Computed values

When Zn2HfSnO6 (R3, #146) (+1.6% biaxial strain in the (11-20) plane) is calculated with DFT-PBEsol, the effective mass of electrons is 0.28 m0. When hexagonal WSi2 (P6222) (+2% biaxial strain in the (11-20) plane) is calculated with DFT-r2SCAN, the calculated minimum vertical band gap is 0.739 eV. When InPNi2O6 (R3, #146) is calculated with DFT-PBE (remark: doubtful: it includes the strain energy of another functional's geometry), the formation energy is -1.26 eV atom⁻¹. We ran PBE+D3(BJ) on Pt4SSe4Te3 (Cm, #8) and found that its calculated band-gap energy is 0.00 eV. When SrAgAs (P63/mmc, #194) (+2.4% uniaxial strain along [1-100]) is calculated with DFT (LDA) (remark: doubtful: differences from other cells or methods may come from unequal k-meshes, smearings or other settings; without LO-TO splitting), the ω_max(Γ) is 186 cm-1. We ran PBE0@PBE on SrMgS2 (P4/mmm, #123) (on the lattice of SrMgSe2) and found that its calculated band-gap energy is 2.74 eV. We ran DFT (LDA) on GeSn2ZnO4 (P4mm, #99) and found that its mh* (harmonic average over directions) is 0.878 m0. When PdNi6 (R-3, #148) (+1.5% shear strain between [1-100] and [0001]) is calculated with MEAM (force field), the elastic strain energy is 0.562 meV/atom and the tangential stress is 1.042 GPa. We ran DFT-PBEsol on LaFeGe (P-62m, #189) (on the lattice of ScFeGe) and found that its density of electronic states g(E) within roughly 0.2 eV on either side of the Fermi level is 1.226 states/eV per atom, its spin polarization near the Fermi level is -52.17 % and its largest on-site spin moment is 1.142 Bohr magnetons. When Mn5Au4Si6 (Immm, #71) is calculated with DFT-PBE, the largest on-site spin moment is 2.850 Bohr magnetons. We ran PBE+D4 on MgZnO2 (R-3m, #166) and found that its energy relative to the Cmmm phase (form 1) is 1.140 meV/atom. When PtNi3Ge4 (Pmc21, #26) is calculated with SevenNet-0 (machine-learned potential), the lowest zone-center optical phonon frequency (negative if imaginary) is 46.65 cm-1. When ZnO (zinc oxide) (F-43m, #216) is calculated with DFT-PBE, the calculated band-gap energy is 0.64 eV. In the lab, it shows a band gap of 3.27 eV (zinc blende). We ran PW91 on YCrO4 (I41/a) (+1% biaxial strain in the (001) plane) and found that its total magnetic moment per atom is 0.17 μ_B/atom. We ran PET-OMat-S+D3(BJ) (machine-learned potential) on wurtzite copper(I) chloride (-2% uniaxial strain along [1-100]) and found that its elastic strain energy is 0.519 meV/atom and its applied uniaxial stress (σ > 0 for tension) is -0.419 GPa. When InGa3Sb4 (Amm2, #38) is calculated with DFT-PBEsol, the lowest zone-center optical phonon frequency (negative if imaginary) is 30.33 cm-1. We ran revPBE on RuPtNiSi6 (P3m1, #156) and found that its density of electronic states g(E) within roughly 0.2 eV on either side of the Fermi level is 0.253 states/eV per atom. We ran DFT-r2SCAN on Ta3AlC2 MAX phase (remark: doubtful: it includes the strain energy of another functional's geometry) and found that its formation energy is -0.67 eV atom⁻¹. We ran revPBE on TaNb2P3 (Immm, #71) and found that its density of electronic states g(E) within roughly 0.2 eV on either side of the Fermi level is 0.660 states/eV per atom. When B2 ruthenium aluminide (Pm-3m, #221) (+0.8% uniaxial strain along [001]) is calculated with DFT-PBE (remark: without LO-TO splitting), the ω_max(Γ) is 308 cm-1. When GaBP2 (P-4m2) is calculated with DFT-PBEsol, the theoretical density is 3.825 g/cm^3, the mean nearest-neighbour distance is 2.103 Å, the a is 3.472 Å, the c-axis lattice parameter is 5.132 Å and the average nearest-neighbor distance at the 4-coordinate B site is 2.041 Å. We ran DFT (LDA) on MoSn2Te6 (R-3, #148) and found that its formation energy is -0.11 eV atom⁻¹. When Ga2Al2PSb3 (P-4m2, #115) is calculated with DFT-PBE (remark: doubtful: it includes the strain energy of another functional's geometry), the formation energy is -0.18 eV atom⁻¹. We ran DFT-PBE on AsTe (Fm-3m, #225) (+0.5% biaxial strain in the (001) plane) and found that its density of electronic states g(E) within roughly 0.2 eV on either side of the Fermi level is 0.525 states/eV per atom and its mean Fermi velocity ⟨vF⟩ is 14.98 10⁵ m/s.